Calculated properties

At the anisotropic Eliashberg theory in r²SCAN level, monoclinic Pd₇La₃Ge₄ (No. 12) shows a superconducting temperature by anisotropic Eliashberg theory in r2SCAN of 0.9 K.
When RhGe4 (P3121) is measured, the superconducting temperature is 2.5 K (hexagonal). According to anisotropic Eliashberg theory in r²SCAN, trigonal RhGe₄ (No. 152) has a superconducting temperature by anisotropic Eliashberg theory in r2SCAN of 2.3 K.